First-principles data

Ni<sub>6</sub>InSb (No. 187), neutral antisite antimony on the nickel sublattice (SbNi) (site 1 of 2), 24-atom simulation cell, with respect to the elemental phases
functional: DFT (LDA)
remark: doubtful: it includes the strain energy of another functional's geometry
formation energy: 1.14 eV

TiIrSi (Pnma), neutral Ti-on-Ir antisite, 24-atom cell, from the pure elements
functional: revTPSS
remark: doubtful: it includes the strain energy of another functional's geometry
formation energy: 1.43 eV

HfSn<sub>3</sub>S<sub>7</sub>Se (No. 160), neutral vacant sulfur site (VS) (site 2 of 3), 24-atom simulation cell, with respect to the elemental phases
functional: optB86b-vdW
remark: doubtful: it includes the strain energy of another functional's geometry
formation energy: 1.48 eV

Mg<sub>2</sub>Cu<sub>3</sub>Zn (No. 194), neutral antisite magnesium on the zinc sublattice (MgZn), 36-atom simulation cell, with respect to the elemental phases
functional: DFT-r2SCAN
formation energy: 0.61 eV

HfRh<sub>2</sub>Zn (No. 225), neutral vacant zinc site (VZn), 32-atom simulation cell, with respect to the elemental phases
functional: PET-OMat-S (machine-learned potential)
formation energy: 2.37 eV

MgHf<sub>3</sub>N<sub>4</sub> (No. 221), neutral vacant magnesium site (VMg), 32-atom simulation cell, with respect to the elemental phases
functional: MACE-MPA-0 (machine-learned potential)
formation energy: 1.39 eV

Sc<sub>2</sub>Ni<sub>12</sub>P<sub>7</sub> (No. 174), neutral vacant scandium site (VSc) (18-fold site), 42-atom simulation cell, with respect to the elemental phases
functional: SevenNet-0 (machine-learned potential)
formation energy: 3.28 eV

ZrGaAl<sub>2</sub> (No. 139), neutral antisite gallium on the aluminum sublattice (GaAl), 36-atom simulation cell, with respect to the elemental phases
functional: DFT-PBEsol
formation energy: -0.08 eV

Co<sub>2</sub>NiCuAl<sub>4</sub> (No. 38), neutral vacant aluminum site (VAl) (site 1 of 2), 32-atom simulation cell, with respect to the elemental phases
functional: DFT-r2SCAN
formation energy: 1.62 eV

HgZn3STe3 (Amm2), neutral Zn-on-Hg antisite, 32-atom cell, from the pure elements
functional: PBEsol+D3(BJ)
remark: doubtful: it includes the strain energy of another functional's geometry
formation energy: -0.41 eV

MgZn<sub>3</sub>SeTe<sub>3</sub> (No. 8), neutral antisite selenium on the tellurium sublattice (SeTe) (next to 2 Mg and 2 Zn), 32-atom simulation cell, with respect to the elemental phases
functional: DFT-PBEsol
formation energy: -0.69 eV

Mg<sub>2</sub>Au<sub>9</sub>Ag (No. 123), neutral vacant silver site (VAg), 48-atom simulation cell, with respect to the elemental phases
functional: r²SCAN+SOC
remark: doubtful: it includes the strain energy of another functional's geometry
formation energy: 0.58 eV

SrY<sub>2</sub>Ni<sub>4</sub>Ga<sub>2</sub> (No. 12), neutral vacant nickel site (VNi) (9-fold site), 27-atom simulation cell, with respect to the elemental phases
functional: r²SCAN+rVV10
formation energy: 1.39 eV

CrPd<sub>14</sub>Ag (No. 123), neutral vacant palladium site (VPd) (site 4 of 5), 32-atom simulation cell, with respect to the elemental phases
functional: DFT-HSE06
remark: doubtful: it includes the strain energy of another functional's geometry
formation energy: 1.09 eV

Nb2AlSb3 (P-4m2), neutral He interstitial, 24-atom cell, from the pure elements
functional: DFT-PBEsol
formation energy: 2.61 eV

caesium magnesium bromide (P63/mmc, No. 194), Br_{i}^0 center, 30-atom cell, chemical potentials of the pure elements
functional: DFT-r2SCAN
formation energy: 1.32 eV

Rb2Ti6O13 (C2/m), neutral O interstitial, 42-atom cell, from the pure elements
functional: DFT (LDA)
remark: doubtful: it includes the strain energy of another functional's geometry
formation energy: 0.29 eV

ZrNi<sub>6</sub>Ge<sub>6</sub> (No. 162), neutral vacant germanium site (VGe) (site 2 of 3), 39-atom simulation cell, with respect to the elemental phases
functional: BEEF-vdW
remark: doubtful: it includes the strain energy of another functional's geometry
formation energy: 1.19 eV

HfAuAg (No. 129), neutral vacant hafnium site (VHf), 24-atom simulation cell, with respect to the elemental phases
functional: DFT-PBEsol
formation energy: 3.21 eV

211 MAX phase vanadium aluminum carbide, neutral antisite vanadium on the aluminum sublattice, 32-atom simulation cell, with respect to the elemental phases
functional: DFT-PBEsol
formation energy: 1.14 eV

Pd<sub>3</sub>Sb<sub>2</sub>S<sub>2</sub> (No. 199), neutral antisite palladium on the antimony sublattice (PdSb), 28-atom simulation cell, with respect to the elemental phases
functional: DFT-PBEsol
remark: doubtful: this method may have relaxed the cell to another structure than the given one
formation energy: 1.06 eV

NiTeO<sub>4</sub> (No. 74), neutral interstitial lithium (Li<sub>i</sub>), 24-atom simulation cell, with respect to the elemental phases
functional: DFT-HSE06
remark: not the ground state; doubtful: it includes the strain energy of another functional's geometry
formation energy: -2.59 eV

In<sub>8</sub>Te<sub>2</sub>Se<sub>3</sub>S<sub>3</sub>, neutral vacant tellurium site (VTe) (site 2 of 2) in a sheet, 32-atom simulation cell, with respect to the elemental phases
functional: PET-OMat-S (machine-learned potential)
formation energy: 1.51 eV

WMoAl<sub>2</sub> (No. 99), neutral antisite tungsten on the molybdenum sublattice (WMo), 32-atom simulation cell, with respect to the elemental phases
functional: DFT (LDA)
remark: doubtful: it includes the strain energy of another functional's geometry
formation energy: 0.24 eV